Simulation summary

Task: estimate the PBEsol result for ZnPtPd$_2$ (#123) (remark: doubtful).
Answer: average Fermi velocity 3.661 10⁵ m/s

Q: What does PBEsol give for K$_2$AgLiTeSe (#24)?
A: The lowest Γ-point phonon frequency excluding acoustic modes (imaginary reported as negative) is 48.92 1/cm.

Task: estimate the r2SCAN result for Ga5AlN4P2 (P3m1).
Answer: density of electronic states g(E) within roughly 0.4 eV on either side of the Fermi level 0.049 states/eV per atom

Q: What does HISS give for In$_5$NP$_4$ (#160)?
A: The V/N is 23.0 A^3/atom.